First-principles data

1. densified a-SiO₂ with one extra Li atom, total cell charge +1, mean over cells of the lowest-energy site: r2SCAN (remark: this method missed its lab check; the glass is a bond-switching model) separation of the lithium atom from its closest neighbor 1.93 Å
2. single interstitial Li atom in a-InGaZnO₄, total cell charge +1, mean over cells of the lowest-energy site: r2SCAN (remark: this method missed its lab check; a learned potential made the glass) separation of the lithium atom from its closest neighbor 1.89 Å
3. an extra Li atom in amorphous Si4O5N2, charge +1, mean over cells' lowest sites: r2SCAN (remark: this method missed its lab check; a learned potential made the glass) separation of the lithium atom from its closest neighbor 2.00 Å
4. an extra Li atom in amorphous In2O3, charge +1, mean over cells' lowest sites: r2SCAN (remark: this method missed its lab check; a learned potential made the glass) separation of the lithium atom from its closest neighbor 1.82 Å
5. added Li atom in a-SiCN:H (H content 21 at.%), total cell charge 0, mean over cells of the lowest-energy site: r2SCAN (remark: this method missed its lab check; the glass is a bond-switching model; the guest binds to a flaw of the glass in some cells; charge or spin leaves the guest in some cells) separation of the lithium atom from its closest neighbor 1.95 Å